Simulation summary

Within DFT (r2SCAN), rhenium incorporated on the manganese sublattice in pyrochlore Sc₂Mn₂O₇ (on 1 of 8 sublattice sites) is found to have a theoretical gap between filled and empty levels of 0.182 eV.

Within hybrid DFT (HSE06), cadmium incorporated on the arsenic sublattice in NbAs (niobium arsenide) (space group I4₁md, no. 109) (on 1 of 18 sublattice sites) is found to have a theoretical gap between filled and empty levels of 0.000 eV.

Within DFT (PBEsol), indium incorporated on the cobalt sublattice (site 2 of 2) in Co₃B₂O₆ kotoite (on 1 of 12 sublattice sites) (remark: not the ground state) is found to have a theoretical gap between filled and empty levels of 0.000 eV.

Within WC, indium incorporated on the cadmium sublattice (next to 4 S) in Pb₃Cd₃S₄Se₂ (space group Cm, no. 8) (on 1 of 9 sublattice sites) is found to have a theoretical gap between filled and empty levels of 0.000 eV.

Within hybrid DFT (HSE06), a neutral B-on-Ga antisite (site 1 of 4) in Ga4BAs3Sb2 (space group R3m) (40-atom cell) is found to have a theoretical gap between filled and empty levels of 0.196 eV.

A neutral zinc vacancy (site 1 of 3) in Hg₂Zn₃S₃Se₂ (space group R3m, no. 160) (40-atom supercell) was studied in optPBE-vdW, where its theoretical gap between filled and empty levels equals 0.000 eV.

As substituting for S (next to 1 Cu, 2 In and 1 Sn) in CuInSnS4 (space group Imma) (1 in 16) was studied in DFT (PBEsol), where its theoretical gap between filled and empty levels equals 0.000 eV.

Within DFT (PBEsol), a neutral Ga vacancy (site 4 of 6) in InGa6Sb7 (space group Cm) (42-atom cell) (remark: doubtful: it relaxed to a cell whose proportions differ from the given one's by over 8%) is found to have a theoretical gap between filled and empty levels of 0.000 eV.

Germanium incorporated on the silicon sublattice in HfPtSi (space group Pnma, no. 62) (on 1 of 8 sublattice sites) was studied in hybrid DFT (HSE06), where its theoretical gap between filled and empty levels equals 0.000 eV.

Within hybrid DFT (HSE06), carbon incorporated on the zinc sublattice (site 2 of 2) in Zn₃V₂O₈ (zinc orthovanadate) (space group Cmce, no. 64) (on 1 of 6 sublattice sites) is found to have a theoretical gap between filled and empty levels of 2.514 eV.

Within GAM, Te substituting for Se (next to 1 Cd and 3 Hg) in Cd2HgSSe2 (space group P3m1) (1 in 8) is found to have a theoretical gap between filled and empty levels of 0.000 eV.

Silicon incorporated on the phosphorus sublattice (site 3 of 5) in In₅GaP₅Sb (space group Pmm2, no. 25) (on 1 of 20 sublattice sites) was studied in DFT (r2SCAN), where its theoretical gap between filled and empty levels equals 0.000 eV.

Within r2SCAN+D3(BJ)-ATM, silicon incorporated on the aluminum sublattice (site 6 of 6) in GaAl₆P₂As₅ (space group R3m, no. 160) (on 1 of 18 sublattice sites) is found to have a theoretical gap between filled and empty levels of 0.000 eV.

Within LC-ωPBE, selenium incorporated on the bromine sublattice (4-fold site) in RbBr₂Cl (space group P-1, no. 2) (on 1 of 12 sublattice sites) is found to have a theoretical gap between filled and empty levels of 7.335 eV, a net spin moment of the cell of 1 μB and a largest spin moment on one atom of 0.479 μB.

A neutral fluorine vacancy (3-fold site) in RbIO₂F₂ (rubidium difluoroiodate) (space group Pca2₁, no. 29) (24-atom supercell) was studied in DFT (LDA), where its theoretical gap between filled and empty levels equals 0.196 eV.

Bismuth incorporated on the lead sublattice (site 1 of 4) in Pb₇S₅Se₂ (space group P-1, no. 2) (on 1 of 14 sublattice sites) was studied in DFT (PBEsol), where its theoretical gap between filled and empty levels equals 0.000 eV.